* bare cubic TaN(100), distorted, reaction HfCl3* → HfCl2* + Cl* (further dissociation; following HfCl4 → HfCl3* + Cl*; the grafted Hf is bonded to one N of the surface), 1.54 nm² surface cell: RPBE//r2SCAN+rVV10 (remark: not checked against measurements; its electronic state is in doubt; the ideal slab's distortion is peculiar to this cell) activation energy E$_a$ 0.56 eV, reverse barrier 0.02 eV
* SiO$_2$(101) (α-cristobalite, 4.9 single silanols/nm²), reaction O-As(NMe2)2* + H2O → O-As(NMe2)(OH)* + HNMe2 (co-reactant's ligand exchange; following O-H* + As(NMe2)3 → O-As(NMe2)2* + HNMe2; the grafted As is bonded to one O of the surface), 1.63 nm² supercell: HSE06-D3(BJ)//r2SCAN+rVV10 (remark: not checked against measurements; includes a rearrangement after desorption) energy required to desorb the gaseous product -0.32 eV
* unimolecular gas-phase decomposition of Cr(CO)$_5$(N$_2$) to Cr(CO)$_5$ + N$_2$: B2GP-PLYP-D3(BJ)//ωB97X-D3(BJ) (remark: not checked against measurements) energy required to break the bond at T = 0 K 1.10 eV
* free-standing (211) slab of antipolar orthorhombic (Pbca) ZrO$_2$ with 5 cation layers, indices for (a, b, c) = (10.1, 5.3, 5.1) Å, substitutional NH on O sites, 4 per 91 Å² on each side: r2SCAN+rVV10 (remark: not checked against measurements) cation interlayer distance d_1,2, counted from the surface and averaged over the two sides of the slab 2.950 Å, cation interlayer distance d_2,3, counted from the surface and averaged over the two sides of the slab 2.965 Å
* diamond cubic Si, Cu interstitial defect (Cu$_\text{i}$), charge 0, spin 1/2, about Td symmetry, nucleus: Si with 4 Si at 2.36 Å, 7.09 Å from the atom with the most spin, mean of 4 alike: HSE06 (remark: probably depends on the cell's size; rough, as it's sensitive to the k-mesh; the isotropic part lacks core polarization) smallest-magnitude principal value of the ²⁹Si hyperfine tensor -6.55 MHz, intermediate-magnitude principal value of the ²⁹Si hyperfine tensor -6.55 MHz, largest-magnitude principal component of A(²⁹Si) -6.75 MHz
* Rh(CH$_2$CHCH$_2$)(CO)$_2$(g) + 3 O$_2$(g) -> Rh(s) + 3 CO$_2$(g) + 2 CO(g) + 5/2 H$_2$(g): CCSD(T) with measured sublimation enthalpies 298 K reaction enthalpy -12.38 eV
* Zr substituting for one Si atom at a depth of 1.9 Å in Si-terminated TaSi$_2$(10$\bar{1}$2), structural relaxation displaces zirconium from the site: RPBE on rescaled rev-vdW-DF2 geometries (remark: the same calculation in rev-vdW-DF2 missed its lab check on pure metals; a host atom moved far off its site) substitution energy E$_{sub}$ (Zr on the Si site, elemental solid reference states) 1.87 eV, E$_{segr}$ from a like site at 4.2 Å depth to this site (negative if exothermic) 0.10 eV
* V_O near the interface of nitrided SiO$_2$ on Si(001), site in the amorphous SiO$_2$ film, 2.7 Å off interface 1, CN = 2 (Si): HSE06 (remark: one site in one model; one charge is only metastable; this method missed its lab check; includes rebonding) vertical transition level relative to the Si valence band maximum, q = +1 → 0 0.42 eV, Franck-Condon relaxation energy in charge state 0 after the vertical transition from +1 2.01 eV, ΔQ (+1/0) 11.9 amu^½ Å